Calculated properties

LaRu<sub>2</sub>SiAs [I4mm, tetragonal] (biaxial ε<sub>∥</sub> = +1%, (001) plane) was studied in DFT-HSE06, where its theoretical bandgap energy equals 0.00 eV.
Re2MoS5Te [Cm] was studied in rev-vdW-DF2, where its theoretical bandgap energy equals 0.00 eV.
BaSrTiS4 [P21/m] was studied in DFT-HSE06, where its theoretical bandgap energy equals 3.20 eV.
Mg<sub>3</sub>Sc<sub>4</sub>Ru [P4/mmm, tetragonal] was studied in vdW-DF-cx, where its theoretical bandgap energy equals 0.00 eV.
Within DFT-HSE06, Co<sub>2</sub>FeAl [Fm-3m, cubic] ([001] axis strained uniaxially by -3.6%) is found to have a theoretical bandgap energy of 0.00 eV.
Ga<sub>5</sub>AlAs<sub>2</sub>Sb<sub>4</sub> [P3m1, trigonal] was studied in r²SCAN50, where its theoretical bandgap energy equals 2.48 eV.
RbPBr<sub>6</sub> [C2/m, monoclinic] was studied in DFT-HSE06, where its theoretical bandgap energy equals 1.57 eV.
Within rVV10, TeAsBr [P3m1, trigonal] (at the lattice parameters of TeAsCl) is found to have a theoretical bandgap energy of 0.63 eV.
Within DFT-HSE06, Zr<sub>3</sub>HfTi<sub>2</sub>Ge<sub>2</sub>Si [Amm2, orthorhombic] is found to have a theoretical bandgap energy of 0.00 eV.
Within TASK, SrPbS2 [R-3m] is found to have a theoretical bandgap energy of 3.11 eV.
cubic Na3Sb [Fm-3m] (+2.25% biaxial strain in the (001) plane) was studied in DFT-HSE06, where its theoretical bandgap energy equals 1.04 eV. Experiment gives Na3Sb (hexagonal, Na3As type, P63/mmc) a band gap of 1.1 eV (n-type).
V<sub>2</sub>B [I4/mcm, tetragonal] was studied in LAK, where its theoretical bandgap energy equals 0.00 eV.
Ga<sub>2</sub>Al<sub>2</sub>BP<sub>5</sub> [R3m, rhombohedral] (biaxial ε<sub>∥</sub> = +1%, (10-10) plane) was studied in HSEsol, where its theoretical bandgap energy equals 1.54 eV.
Within GW (G0W0@r²SCAN), mercury sulfide [C2, monoclinic] is found to have a theoretical bandgap energy of 2.47 eV. When HgS (phase not stated) is measured, the band gap is 2.0 eV (pigment vermilion).
Within r²SCAN+D3(BJ), VMo<sub>2</sub>TaS<sub>8</sub> [Pmm2, orthorhombic] is found to have a theoretical bandgap energy of 0.00 eV.
Within DFT-HSE06, Cd<sub>7</sub>ZnSe<sub>8</sub> [P3m1, trigonal] is found to have a theoretical bandgap energy of 1.57 eV.
Within DFT-HSE06, In2Ga3PAs4 [R3m] is found to have a theoretical bandgap energy of 0.77 eV.
Within DFT-HSE06, AuInAt<sub>4</sub> [I-4, tetragonal] is found to have a theoretical bandgap energy of 1.67 eV.
half-Heusler ZrNiGe [F-43m] (-1.5% biaxial strain in the (001) plane) was studied in SG4, where its theoretical bandgap energy equals 0.63 eV.
Within WC, AsTe<sub>2</sub> [C2/m, monoclinic] (shear strain of +4.5% between the [001] and [010] directions) is found to have a theoretical bandgap energy of 0.00 eV.
Within DFT-HSE06, K<sub>3</sub>H<sub>2</sub>F [Immm, orthorhombic] (under 1.5 GPa pressure) is found to have a theoretical bandgap energy of 4.99 eV.
ZrSn<sub>2</sub>S<sub>4</sub>Se<sub>2</sub> [P3m1, trigonal] ([11-20] axis strained uniaxially by -3%) was studied in HSE06+D3(BJ), where its theoretical bandgap energy equals 0.84 eV.
Mg<sub>3</sub>Cu<sub>2</sub> [P-3m1, trigonal] (at the lattice parameters of Mg<sub>3</sub>Zn<sub>2</sub>) was studied in DFT-r2SCAN, where its theoretical bandgap energy equals 0.00 eV.
Al<sub>3</sub>GaP<sub>2</sub>As<sub>2</sub> [Pmm2, orthorhombic] was studied in r²SCANh, where its theoretical bandgap energy equals 2.23 eV.